Simulation summary

Q: What does DFT-r2SCAN give for the As PKA in InGaAs2 (CuAu-type ordered zinc blende, 2 Ga + 2 In nearest neighbours, 144-atom supercell, 0 K, PKA ≈3° from [1-1-1] and 66° from the nearest bond, impact parameter 2.3 Å to the As atom 3.7 Å ahead along the path, single trajectory at E_PKA = 10.9 eV) (remark: not checked against measurements)?
A: The total formation energy of the relaxed residual defects is 6.05 eV.